IrGaGe (space group F-43m, cubic) by HISS -> density of states within about 0.2 eV of the Fermi energy 0.437 states/eV per atom, mean Fermi velocity ⟨vF⟩ 9.396 10⁵ m/s
ZrSeTe (space group C2/m) by r²SCAN+rVV10 -> density of states within about 0.2 eV of the Fermi energy 0.082 states/eV per atom
Nb5Fe (space group P4/mmm, tetragonal) by PBEsol -> density of states within about 0.2 eV of the Fermi energy 0.954 states/eV per atom, DOS spin polarization near EF 5.84 %, Voigt–Reuss–Hill shear modulus 41.34 GPa, Young's modulus (Voigt–Reuss–Hill average) 115.7 GPa, second-order elastic constant C11 268.0 GPa, second-order elastic constant C12 170.9 GPa
CrSnO2 (space group P63/mmc, hexagonal), ε_biax = +1.5% in the (11-20) plane by LDA (VWN) (remark: doubtful: the average over energy may be far from the value at the Fermi level itself, and can even change the other way) -> density of states within about 0.2 eV of the Fermi energy 0.185 states/eV per atom, DOS spin polarization near EF 46.63 %
LiY4Zn2Al (space group R-3m, rhombohedral) by r²SCAN+D3(BJ) -> density of states within about 0.2 eV of the Fermi energy 0.933 states/eV per atom
Nb5Ni (space group Cmmm, orthorhombic), ε_biax = +2% in the (001) plane by HSE06 -> density of states within about 0.2 eV of the Fermi energy 0.748 states/eV per atom, E(ε) − E(0) 13.10 meV atom⁻¹, ⟨σ∥⟩ (tension positive) 5.817 GPa
ZrRhPdAu (space group Pmmm) by LDA -> density of states within about 0.2 eV of the Fermi energy 0.163 states/eV per atom, mean Fermi velocity ⟨vF⟩ 4.097 10⁵ m/s
NiS (space group R-3m, rhombohedral) by r²SCAN+rVV10 -> density of states within about 0.2 eV of the Fermi energy 0.709 states/eV per atom, mean Fermi velocity ⟨vF⟩ 4.104 10⁵ m/s
ScIn3 (space group Fm-3m, cubic) by LDA -> density of states within about 0.2 eV of the Fermi energy 0.777 states/eV per atom, mean Fermi velocity ⟨vF⟩ 6.050 10⁵ m/s
SbTe5 (space group P2/m), +1% biaxial strain in the (001) plane by OFR2 -> density of states within about 0.2 eV of the Fermi energy 0.460 states/eV per atom, E(ε) − E(0) 0.634 meV atom⁻¹, ⟨σ∥⟩ (tension positive) 0.346 GPa
Ti2NiAu (space group P4mm, tetragonal) by PBEsol -> density of states within about 0.2 eV of the Fermi energy 0.763 states/eV per atom, mean Fermi velocity ⟨vF⟩ 2.883 10⁵ m/s
TiRh2Li (space group P4/mmm, tetragonal) by HSEsol -> density of states within about 0.2 eV of the Fermi energy 0.317 states/eV per atom, mean Fermi velocity ⟨vF⟩ 7.099 10⁵ m/s, Voigt–Reuss–Hill shear modulus 75.00 GPa, Young's modulus (Voigt–Reuss–Hill average) 195.1 GPa, second-order elastic constant C11 296.1 GPa, second-order elastic constant C12 136.5 GPa